DFT (PBEsol) run on cubic Li5SbO in F-43m, No. 216 (remark: without LO-TO splitting) finished: highest Γ-point phonon frequency = 821 cm⁻¹
MACE-MPA-0+D3(BJ) (machine-learned potential) run on rhombohedral GaAlO3 in R32, No. 155 finished: cell volume per atom = 9.2 Å^3/atom
DFT (PBE) run on orthorhombic PdNiGeSi in Pmm2, No. 25 finished: maximum first-shell bond length around palladium = 2.861 angstrom
DFT (r2SCAN) run on rhombohedral InAlNSb in R3m, No. 160, +2% biaxial strain in the (0001) plane (remark: doubtful) finished: Fermi velocity averaged over the Fermi surface = 4.671 10⁵ m/s
r²SCAN+D3(BJ) run on rhombohedral antimony arsenide (SbAs) in R3m, No. 160, +1.5% shear strain between [11-20] and [0001] finished: near-Fermi-level density of states (DOS, window half-width ≈ 0.2 eV) = 0.065 states/eV per atom, E(ε) − E(0) = 0.768 meV/atom, stress in shear = 0.648 GPa
r²SCAN+rVV10 run on NiNbS4 in P-6m2, -1.2% biaxial strain in the (0001) plane finished: cell volume per atom = 17.9 Å^3/atom
optB88-vdW run on trigonal CoAg in P3m1, No. 156, -1% biaxial strain in the (0001) plane finished: net spin moment = 0.81 μB per atom
DFT (PBE) run on tetragonal Mn2Co3Ni3 in P-4m2, No. 115, -1% uniaxial strain along [001] finished: mean lateral strain ε_lat = 0.372 %
DFT (r2SCAN) run on rhombohedral Mn2CoWO6 in R3, No. 146 finished: highest spin moment of any atom = 4.480 μ_B
HSE06@PBE run on cubic K2MgZrO4 in F-43m, No. 216 finished: theoretical band gap E_g = 3.40 eV
DFT (r2SCAN) run on tetragonal YLaSb2Te2 in P4mm, No. 99 (remark: doubtful) finished: near-Fermi-level density of states (DOS, window half-width ≈ 0.2 eV) = 0.121 states/eV per atom
DFT (PBEsol) run on gallium antimonide (GaSb), two-dimensional (2D) nanosheet (remark: doubtful) finished: near-Fermi-level density of states (DOS, window half-width ≈ 0.2 eV) = 0.229 states/eV per atom
DFT (r2SCAN) run on hexagonal AuAg2Sn in P-6m2, No. 187 (remark: doubtful: it includes the strain energy of another functional's geometry) finished: formation energy from the elements = 0.18 eV atom⁻¹
DFT (r2SCAN) run on monoclinic PtPdCo2Ge4 in Pm, No. 6 finished: near-Fermi-level density of states (DOS, window half-width ≈ 0.2 eV) = 0.266 states/eV per atom
LAK run on beta-tridymite SiO2 in P63/mmc, +2.4% uniaxial strain along [11-20] finished: theoretical band gap E_g = 5.54 eV; vs experiment: unstrained SiO2 (phase not stated): band gap = 9.0 eV (300 K)
PET-OMAD-S+D3(BJ) (machine-learned potential) run on trigonal Sn3S2Se4 in P3m1, No. 156 (remark: doubtful: it relaxed to a cell whose proportions differ from the given one's by over 8%) finished: formation energy from the elements = -0.43 eV atom⁻¹